* LaAu4Ga2Al (space group R-3m): r2SCAN meta-GGA Drude plasma frequency 4.97 eV, Fermi velocity v_F (rms) 7.40 ×10⁵ m/s, ρλ 15.9 ×10⁻¹⁶ Ω m², minimum plasma energy ħω_p 3.61 eV, plasma frequency along the direction where it is highest 5.53 eV, ρλ product along the best axis 13.6 ×10⁻¹⁶ Ω m²
* Cs2KWF6 (space group R-3m): r2SCAN+U abs(m_spin) on W (SOC) 1.48 μ_B, net spin magnetic moment including spin–orbit interaction 2.96 μB per formula unit
* Ce₂SbON (space group I4̄m2): r2SCAN meta-GGA mean atoms-in-molecules (AIM) basin volume for Ce 18.4 Å3, mean atoms-in-molecules (AIM) basin volume for Sb 38.5 Å3, mean atoms-in-molecules (AIM) basin volume for O 11.7 Å3, mean atoms-in-molecules (AIM) basin volume for N 13.4 Å3
* HfCu₇Al₅ (space group Imm2): r2SCAN meta-GGA nearest-neighbour Cu–Cu distance 2.43 Å, minimum copper–aluminum bond distance d_min 2.47 Å, minimum hafnium–aluminum bond distance d_min 2.87 Å
* In₃AlP₄ (space group P4̄3m): r2SCAN meta-GGA principal EFG component V_zz at the In site 3.46 ×10²¹ V/m², EFG asymmetry parameter η at the In site 0.00, absolute value of the nuclear quadrupole coupling constant of indium 64.6 MHz, highest zero-field quadrupole resonance frequency of the In nuclei 10.8 MHz, principal EFG component V_zz at the Al site 0.00 ×10²¹ V/m², principal EFG component V_zz at the P site -0.93 ×10²¹ V/m²
* MgHfF6 (space group R-3): r2SCAN meta-GGA electron DOS effective mass 5.7 m₀, N_C (300 K) 3.5e+20 cm^-3, energy of the next conduction band above the lowest one 0.00 eV, effective hole mass 5.8 m₀, hole density-of-states effective mass 14 m₀, valence band effective density of states N_v at 300 K 1.4e+21 cm^-3
* Ta₆Nb₅W (space group Immm): r2SCAN meta-GGA Ta 5d PDOS per atom integrated over occupied states 4.0, Ta 5d-band center vs. E_F (occupied states) -1.71 eV, Nb 4d PDOS per atom integrated over occupied states 4.3, Nb 4d-band center vs. E_F (occupied states) -1.72 eV, W 5d PDOS per atom integrated over occupied states 5.0, W 5d-band center vs. E_F (occupied states) -1.95 eV
* Sc₂TaNbC₄ (space group P2/m): r2SCAN meta-GGA Sc 3d PDOS per atom integrated over occupied states 1.8, Ta 5d PDOS per atom integrated over occupied states 3.5, Nb 4d PDOS per atom integrated over occupied states 3.8, C 2p PDOS per atom integrated over occupied states 3.3, C 2p-band center vs. E_F (occupied states) -2.84 eV
* K₂TiI₄Cl₂ (space group C2/m): r2SCAN+rVV10 shifted to the HSE06 gap n(0) 2.22, high-frequency dielectric constant 4.91, refractive index at 589 nm 3.01, static electronic birefringence 0.211, birefringence at a wavelength of 589 nm 1.214, optical absorption edge at 1 μm⁻¹ (direct transitions only) 2.00 eV
* MgSbS₂Cl (space group C2/m): r2SCAN+rVV10 c-axis hole effective mass 1.6 m₀, m_h* along b 1.7 m₀, m_h* along a 3.4 m₀
* CmVS₃ (space group Pnma): r2SCAN meta-GGA Cm 6d electron count per atom (filled states) 1.9, Cm 5f electron count per atom (filled states) 7.1, centroid of the occupied Cm 5f PDOS (VBM set to zero) -3.28 eV, V 3d PDOS per atom integrated over occupied states 3.7, centre of gravity of the occupied V 3d states with respect to the top of the valence band -2.13 eV, S 3p PDOS per atom integrated over occupied states 4.6
* Ti₂Te₃ (space group P3̄1c): r2SCAN+rVV10 minimum titanium–tellurium bond distance d_min 2.77 Å